With r2SCAN+D3(BJ), we obtain for the orthorhombic ZrHfCN (100) surface in Pmn2_1 (9.7 Å film) a work function φ of 3.6 eV.
Calculations on the (10-10) surface of Hf2S in P63/mmc (8.8 Å film) with DFT (PBE) yield a work function φ of 3.9 eV.
With DFT (PBE), we obtain for a (100)-oriented film of SnAlN2Br (about 7 Å thick (on the ordered crystal's own axes)) a work function φ of 5.2 eV.
Calculations on a sheet of Nb4S4TeSe3 with DFT (PBE) (remark: doubtful) yield a work function φ of 5.8 eV.
Calculations on a nanosheet of monoclinic Nb2PdS6 in C2/m (2 layers) with PBE+D3(BJ) yield a work function φ of 5.5 eV.
With DFT-LDA, we obtain for a nanosheet of monoclinic ordered ZrSnS2.5Se1.5 in Pm (1 layer) (remark: doubtful) a work function φ of 6.2 eV.
With DFT-LDA, we obtain for a nanosheet of 2H-VS2 (3 layers) a work function φ of 6.2 eV.
With r2SCAN meta-GGA, we obtain for a (0001)-oriented film of Sb (about 7 Å thick) (remark: doubtful) a work function φ of 4.3 eV.